- ordered Hg0.25Zn0.75Se0.75Te0.25 [#160]: r2SCAN formation enthalpy -0.61 eV atom⁻¹
- Sc3Ru2Tl [#123]: r2SCAN lowest q = 0 optical phonon frequency ν_opt (minus sign if imaginary) 65.47 cm^-1
- Li2H6S3O [#8]: SevenNet-0+D3(BJ) (machine-learned potential) (remark: doubtful: the cell and its end members may not have kept one structure) mixing energy relative to LiH3O2 and LiH3S2 in the C2/m structure 68.53 meV/atom
- Mg2Nb2Ti [#139], at the lattice parameters of Mg2Hf2Ti: optB88-vdW density of electronic states g(E) within roughly 0.2 eV on either side of the Fermi level 1.421 states/eV per atom
- ordered TiSi0.75Ge0.25Se [#121]: HSE06 (remark: doubtful: it includes the strain energy of another functional's geometry) formation enthalpy -0.92 eV atom⁻¹
- CoAl7 [#10]: HSE06 density of electronic states g(E) within roughly 0.2 eV on either side of the Fermi level 0.326 states/eV per atom
- CdTiTa [#129]: r2SCAN basal-plane resistivity due to electron-phonon scattering at room temperature 23.61 micro-ohm cm, c-axis ρe-ph at room temperature 93.09 micro-ohm cm, λ 0.392, conduction-electron mean free path at room temperature 6.309 nm
- LiIBr2 [P63/mmc]: LDA volume 28.6 Å³ per atom
- Hf2WAl3 [R-3m], +3% uniaxial strain along [0001], other dimensions held: r2SCAN avg. NN distance rNN 2.792 Å, minimum distance from W to its nearest neighbors 2.713 Å, longest W–neighbour distance in the first coordination sphere 2.713 Å
- ordered KI0.25Cl0.25Br0.5 [#82], ε_biax = +1.5% in the (001) plane: evGW0@r2SCAN calculated Eg^dir 7.178 eV
- Ca2Rh2Ag [Immm]: PET-OMAD-S (machine-learned potential) volume 20.5 Å³ per atom
- BaSbAs [#65], at p = 4.5 GPa: WC calculated energy gap 0.00 eV